We ran r2SCAN+rVV10 on Ta1 Te6 Ti2 in C2/m, #12 and found that its nearest-neighbour bond length d(Ti–Te) is 2.76 Å and its nearest-neighbour bond length d(Ta–Te) is 2.78 Å.
We ran r2SCAN meta-GGA on Ir1 Rh3 Sr2 in R-3m, #166 and found that its nearest-neighbour bond length d(Rh–Ir) is 2.70 Å and its nearest-neighbour bond length d(Sr–Rh) is 3.15 Å.
We ran r2SCAN+rVV10 on NaH2SeI in Pmma and found that its nearest-neighbour bond length d(H–Se) is 1.48 Å, its nearest-neighbour bond length d(H–I) is 2.79 Å and its nearest-neighbour bond length d(Na–Se) is 3.03 Å.
When V2CrFe in P4/mmm is calculated with r2SCAN meta-GGA, the nearest-neighbour bond length d(V–Cr) is 2.54 Å and the nearest-neighbour bond length d(V–Fe) is 2.54 Å.